DFT results

At the PBEsol ΔSCF on r2SCAN geometries level, Mg(Si)-K(i) in low quartz (SiO2) (charge -1, atom: Mg with 4 O at 1.85 to 1.95 Å, part of the defect) (remark: such values missed their lab check, which had only other elements; the frozen core may make Mg's shifts 10 to 20% too large) shows a core-level Mg 2p binding-energy shift (relative to Mg on Si's site at charge -2) of 1.35 eV.
At the r2SCAN ΔSCF level, F(O)-V(Mg) in periclase (MgO) (charge -1, atom: Mg with 5 O at 2.02 to 2.14 Å and 1 F at 2.18 Å, 2.2 Å from the defect) (remark: such values missed their lab check, which had only other elements; the frozen core may make Mg's shifts 10 to 20% too large) shows a core-level Mg 2p binding-energy shift (relative to the perfect crystal) of 0.00 eV, an initial-state part of the Mg 2p shift (relative to the perfect crystal) of -0.06 eV and a final-state (screening) part of the Mg 2p shift (relative to the perfect crystal) of 0.06 eV.
According to PBEsol ΔSCF on r2SCAN geometries, Mg on Al's site next to O on N's site in wurtzite AlN in P63mc (charge 0, atom: Mg with 3 N at 2.00 to 2.03 Å and 1 O at 2.08 Å, part of the defect) (remark: such values missed their lab check, which had only other elements; the frozen core may make Mg's shifts 10 to 20% too large) has a core-level Mg 2p binding-energy shift (relative to Mg on Al's site at charge -1) of 1.13 eV.
According to HSE06 ΔSCF on r2SCAN geometries, C(O)-Mg(Zr) in monoclinic ZrO2 in No. 14 (charge +2, on the O site with 3 Zr at 2.05 to 2.16 Å, atom: Mg with 6 O at 1.96 to 2.45 Å and 1 C at 2.35 Å, part of the defect) (remark: such values missed their lab check, which had only other elements; the frozen core may make Mg's shifts 10 to 20% too large) has a core-level Mg 2p binding-energy shift (relative to Mg on Zr's site at charge -2) of 0.99 eV.